{"formula": "surface-hydroxylated m-HfO2(001) (7.6 OH_br/nm²)", "case": "Cl atom (bonded to Hf, and to Hf of the surface) of intact adsorbed HfCl4, coverage 0.95 per nm²", "xc": "r2SCAN ΔSCF on r2SCAN+rVV10 geometries", "remark": "its lab check passed, but had no case like this; partly dissociated, with a bond stretched by over 18%", "Cl 2p3/2 core ionization energy (relative to the vacuum level of the surface with no adsorbate, calibrated using one experimental peak) [eV]": 203.32}